Compound; Symmetry; Case; Theory; Remark; Result
one Pd atom on free-standing monolayer 1H-MoTe2 with O in place of one Te of the upper face; -; where it lands from above; r²SCAN+rVV10; -; "Bader charge of Pd -0.05 e; Hirshfeld moment of Pd 0.00 μB; net spin moment 0 μB; shortest Pd-Te distance 2.55 Å; shortest Pd-Mo distance 2.74 Å"
single Pd atom on freestanding h-BN monolayer with a 21.8° tilt grain boundary of pentagon-heptagon (5-7) pairs containing B-B bonds; -; where it lands from below; r²SCAN+rVV10; -; "Bader charge of Pd 0.13 e; Hirshfeld moment of Pd 0.00 μB; net spin moment 0 μB; shortest Pd-B distance 2.28 Å"
one Pd atom on free-standing graphene with a single C vacancy; -; where it lands; r²SCAN+rVV10; -; "Bader charge of Pd 0.40 e; Hirshfeld moment of Pd 0.00 μB; net spin moment 0 μB; shortest Pd-C distance 1.93 Å"
one Pd atom on free-standing monolayer 1H-NbS2 with one S vacancy in the upper face; -; where it lands from above; rev-vdW-DF2; -; "Bader charge of Pd -0.36 e; Hirshfeld moment of Pd 0.00 μB; net spin moment 0 μB; shortest Pd-Nb distance 2.64 Å"
interstitially incorporated Pd in amorphous Ta36Si14N50; -; relaxed from the largest voids, mean over sites; DFT (r2SCAN); a learned potential made the glass; "Bader charge of Pd (at the easiest hop's saddle) -0.23 e; Bader volume of Pd (at the easiest hop's saddle) 17.6 Å³; magnetic moment of Pd (at the easiest hop's saddle) 0.0 μB; distance from Pd to its nearest atom (at the easiest hop's saddle) 2.21 Å"
Pd at an W site in a-WN; -; mean over sites; DFT (r2SCAN); a learned potential made the glass; "Bader charge of Pd 0.05 e; Bader volume of Pd 15.7 Å³; magnetic moment of Pd 0.0 μB; distance from Pd to its nearest atom 2.13 Å"
ruthenium metal; P6_3/mmc, hexagonal; Pd replacing Ru at the coherent twin interface with (10-11) twin plane; DFT (r2SCAN); -; "Bader charge of Pd (on the tighter site in the fault plane) -0.31 e; distance from Pd to its nearest atom (on the tighter site in the fault plane) 2.575 Å; Bader charge of Pd (far from the fault) -0.28 e; distance from Pd to its nearest atom (far from the fault) 2.674 Å; relaxation volume (far from the fault) 1.2 Å³"
titanium mononitride; Fm-3m, cubic; Pd hopping between interstitial positions; DFT (r2SCAN); -; "Bader charge of Pd (in the lowest state) 0.06 e; magnetic moment of Pd (in the lowest state) 0.0 μB; relaxation volume (in the lowest state) 26.1 Å³; shortest Pd-N distance (in the lowest state) 2.07 Å; shortest Pd-Ti distance (in the lowest state) 2.25 Å"